Computed values

Q: What does HSE06 give for gallium (Ga) in Cmcm (at 6 GPa)?
A: The min. optical phonon freq. at Γ (imag. as negative) is 57.19 1/cm.